Calculated properties

compound  space group  system  theory  remark  result
Zr4TiZn  Cmmm  -  mBEEF  -  average DOS within approximately ±0.2 eV of the Fermi level 1.218 states/eV per atom
PdAu8(110) surface  I4/mmm  12.2 Å film  PBEsol  doubtful  average DOS within approximately ±0.2 eV of the Fermi level 0.264 states/eV per atom
Sc5Co(100) surface  C2/m  10.1 Å film  r2SCAN  -  average DOS within approximately ±0.2 eV of the Fermi level 1.289 states/eV per atom
WCr  -  thin (001)-oriented layer, about 12 Å thick, with Ta for the outermost W  MS-PBEl  -  average DOS within approximately ±0.2 eV of the Fermi level 1.104 states/eV per atom
ScTiIrNi(110) surface  F-43m  6.6 Å film  rev-vdW-DF2  -  average DOS within approximately ±0.2 eV of the Fermi level 0.894 states/eV per atom
WRh  P4/mmm  (101) surface, 11.2 Å film  PBEsol  -  average DOS within approximately ±0.2 eV of the Fermi level 0.756 states/eV per atom
RhPdGa  I4mm  (110) surface, 12.3 Å film  r2SCAN  -  average DOS within approximately ±0.2 eV of the Fermi level 0.633 states/eV per atom
rutile VO2  P4_2/mnm  -  PBEsol  -  average DOS within approximately ±0.2 eV of the Fermi level 0.502 states/eV per atom; degree of spin polarisation around E_F 82.05 %; maximum local spin moment 0.860 Bohr magnetons
CaMg2Ir(001) surface  Cmcm  12.0 Å film  r2SCAN  -  average DOS within approximately ±0.2 eV of the Fermi level 0.351 states/eV per atom
CaPtSn  P-62m  -  AM05  -  average DOS within approximately ±0.2 eV of the Fermi level 0.432 states/eV per atom
Cu2Al5(110) surface  I4/mmm  9.9 Å film  r2SCAN  -  average DOS within approximately ±0.2 eV of the Fermi level 0.377 states/eV per atom
Ni2Si(010) surface  Pmmn  7.5 Å film  HSEsol  -  average DOS within approximately ±0.2 eV of the Fermi level 0.322 states/eV per atom
NbW2Mo  F-43m  -  HSE06  -  average DOS within approximately ±0.2 eV of the Fermi level 0.362 states/eV per atom; average band velocity magnitude at E_F 8.901 10⁵ m/s
Y3Au2Zn  P4/mmm  (110) surface, 10.1 Å film  r2SCAN+SOC  -  average DOS within approximately ±0.2 eV of the Fermi level 0.678 states/eV per atom
ZrTi2V2N5(001) surface  I4/mmm  10.6 Å film  TM  -  average DOS within approximately ±0.2 eV of the Fermi level 0.660 states/eV per atom
LuAlSi(110) surface  Cmcm  14.7 Å film  HISS+SOC  -  average DOS within approximately ±0.2 eV of the Fermi level 0.318 states/eV per atom
Sc4CN(010) surface  C2/m  9.7 Å film  PBEsol  -  average DOS within approximately ±0.2 eV of the Fermi level 0.891 states/eV per atom
Ni2AuGa  -  thin (100)-oriented layer, about 9 Å thick (on the ordered crystal's own axes), with Pt for the outermost Ni  optB88-vdW  -  average DOS within approximately ±0.2 eV of the Fermi level 0.487 states/eV per atom
Hf4CuZn(101) surface  P4/mcc  3.9 Å film  r2SCAN  -  average DOS within approximately ±0.2 eV of the Fermi level 1.242 states/eV per atom
Ba3Pd3Cu  C2/m  (001) surface, 14.9 Å film  HSE06  -  average DOS within approximately ±0.2 eV of the Fermi level 0.275 states/eV per atom
Co2ZnGe(110) surface  P4/mmm  10.0 Å film  PBEsol  -  average DOS within approximately ±0.2 eV of the Fermi level 0.744 states/eV per atom
Mg3Sc4Hf(110) surface  P4/mmm  6.8 Å film  optB88-vdW  -  average DOS within approximately ±0.2 eV of the Fermi level 1.501 states/eV per atom
ScAu3  Pmmn  -  LDA  -  average DOS within approximately ±0.2 eV of the Fermi level 0.413 states/eV per atom
FeRh2Al3  P4/mmm  -  PBEsol  -  average DOS within approximately ±0.2 eV of the Fermi level 0.562 states/eV per atom
Sc3Cu3SiGe2  P-62m  -  vdW-DF3-opt2  -  average DOS within approximately ±0.2 eV of the Fermi level 0.186 states/eV per atom
CaRhSi(100) surface  P4/nmm  10.2 Å film  r2SCAN  -  average DOS within approximately ±0.2 eV of the Fermi level 0.541 states/eV per atom
Ti3Sn(100) surface  I4/mmm  8.0 Å film  r2SCAN+D3(BJ)  -  average DOS within approximately ±0.2 eV of the Fermi level 1.024 states/eV per atom
Sc3Ru2NiSn3(10-10) surface  P-62m  19.2 Å film  TASK  -  average DOS within approximately ±0.2 eV of the Fermi level 0.680 states/eV per atom
Ta4AuC2As  P-6m2  -  HISS  -  average DOS within approximately ±0.2 eV of the Fermi level 0.222 states/eV per atom
Sc4SnBiN2(11-20) surface  P-6m2  5.0 Å film  r2SCAN+D3(BJ)  -  average DOS within approximately ±0.2 eV of the Fermi level 0.855 states/eV per atom
WMo10(100) surface  C2/m  9.5 Å film  r2SCAN  -  average DOS within approximately ±0.2 eV of the Fermi level 0.765 states/eV per atom
MgHfZrPd(110) surface  P4mm  9.2 Å film  r2SCAN  -  average DOS within approximately ±0.2 eV of the Fermi level 0.765 states/eV per atom